First-principles data

## amorphous InGaZnO4 of low density (5.24 g/cm³), Zn atom (bonded to 4 O at 1.95 to 2.10 Å), defect-free, quenched sample 5
HSE06 on r2SCAN geometries results
remark: such values missed their lab check; a learned potential made the glass
⁶⁷Zn quadrupole coupling C_Q (eQV_zz/h): 17.1 MHz